Calculated properties

monoclinic K2Ge2O5 [P21/c] was studied in HSE06 hybrid DFT, where its volume per atom equals 18 Å³/atom.
monoclinic Mg16TcSb7N24 [Pm] (no spin) was studied in r2SCANh, where its formation energy from the elements equals -0.5 eV per atom.
orthorhombic GaSbO4 [Pnc2] was studied in r2SCAN+rVV10, where its calculated band gap equals 2.2 eV.
trigonal GdO [P3m1] was studied in r2SCAN meta-GGA (remark: the magnetic order is undecided), where its largest local moment equals 7.60 Bohr magnetons, its magnetisation μ_0M equals 0.91 T, its modulus of the electron spin polarization P(E_F) equals 14 % and its ferromagnetic stabilization energy relative to the lowest competing magnetic order equals -2 meV per magnetic atom.
Within r2SCAN+rVV10, cubic CsH [Pm-3m] is found to have a shear modulus of 12 GPa and an elastic modulus of 29 GPa.
Within r2SCAN meta-GGA, monoclinic Sr2La4Ni7Ru5 [C2/m] is found to have a calculated band gap of 0.0 eV.
Within HSE06 hybrid DFT, LaNb3O6 [P6322] is found to have a calculated minimum direct energy gap of 2.31 eV.
Within r2SCAN+rVV10, the (1 0 0) surface plane of monoclinic Rh5Bi8 [C2/m] is found to have an E_surf of 0.7 J m⁻².